DFT results

We ran HSE06 on interstitial O in Lu2Ti4O11 (space group C2/c) (remark: further charges may be stable) and found that its (4+/2+) charge transition level above the VBM is 1.03 eV, its (4+/2+) charge transition level below the CBM is 3.78 eV, its (2+/0) charge transition level above the VBM is 1.13 eV, its (2+/0) charge transition level below the CBM is 3.68 eV, its (0/2-) charge transition level above the VBM is 2.87 eV and its (0/2-) charge transition level below the CBM is 1.94 eV.

We ran r2SCAN with HSE06 band edges on Al on Si's site in La3AgSiS7 (space group P63) and found that its (+/-) charge transition level above the VBM is 0.25 eV and its (+/-) charge transition level below the CBM is 2.55 eV.